DFT results

| compound | symmetry | functional | remark | formation enthalpy [eV per atom] |
|---|---|---|---|---|
| ZrTi5C6 | P4/mmm | WC | doubtful: it includes the strain energy of another functional's geometry | -0.93 |
| ScAl4P3Se3 | Pmm2 | DFT (LDA) | doubtful: it includes the strain energy of another functional's geometry | -0.74 |
| Al4GaP3Se3 | Pmm2 | r²SCAN+D3(BJ)-ATM | - | -0.81 |
| Ti2Zn | P63/mmc | DFT-PBEsol | - | -0.11 |
| TlBr2I | C2/m | rev-vdW-DF2 | - | -0.72 |
| ScAgSe2 | P3m1 | DFT (LDA) | - | -1.06 |
| V2CSn MAX phase | - | SevenNet-l3i5 (machine-learned potential) | - | -0.38 |
| La2GdPb9 | P-3m1 | DFT-r2SCAN | - | -0.50 |